DFT results

ωB97M-V//ωB97X-D3(BJ) predicts that the gas-phase protolysis BCl(OCH3)2 + CH3OH → B(OCH3)3 + HCl (remark: this method missed its lab check on activation energies) has a 298 K activation enthalpy for the singlet channel measured from the separated-reactant asymptote of 20.7 kJ mol⁻¹.
transition-state theory on rev-vdW-DF2//r2SCAN+rVV10 gives the etch step *RuCl2 + *Cl → RuCl3(g) (the Ru is an adatom, and takes Cl from the terrace) on RuAl(110) with 1.0 Cl per nm² on its terrace (in-plane supercell area: 1.00 nm2) (remark: not checked against measurements; its electronic state is in doubt; r2SCAN+rVV10's magnetism here may be an artefact; the products lie above the transition state) a base-10 logarithm of the rate constant over the barrier, in s⁻¹, at 25 °C of 0.6, a base-10 logarithm of the rate constant over the barrier, in s⁻¹, at 250 °C of 5.9 and a base-10 logarithm of the rate constant over the barrier, in s⁻¹, at 600 °C of 8.8.